Task: estimate the PBEsol ΔSCF on r2SCAN+rVV10 geometries result for a surface Mo atom (bonded to 10 Mo, and to Se of the adsorbate; 0.1 Å above the adsorbate-free surface's top heavy atom; one of 2 alike) beside intact adsorbed H2Se on clean Mo(110) surface (coverage 0.89 per nm²) (remark: its lab check passed, but had no case like this; at best metastable, as a reacted form is lower).
Answer: Mo 3d5/2 core-level binding energy relative to EF (calibrated against one experimental peak) 227.70 eV and XPS chemical shift of Mo 3d5/2 from the substrate component -0.20 eV